Simulation summary

According to GGA-PBEsol, NiAs-type scandium monotelluride (uniaxially strained by +1.5% along [11-20]) has a min. optical phonon freq. at Γ (imag. as negative) of 119.6 cm⁻¹.